Computed values

Within r2SCAN+rVV10, Pt_5 cluster adsorbed on Ir(111) (best structure from the search, no reaction with the substrate) (remark: this method missed its lab check; a larger cell may hold a lower, longer shape) is found to have a binding energy per atom against isolated adatoms (positive if bound) of 0.44 eV, an energy to detach one atom as an isolated adatom of 0.80 eV, an energy per atom relative to the bulk metal of 0.50 eV, a binding energy per atom against free atoms (positive if bound) of 5.61 eV and an energy to split into adsorbed clusters of 3 and 2 atoms of 0.90 eV.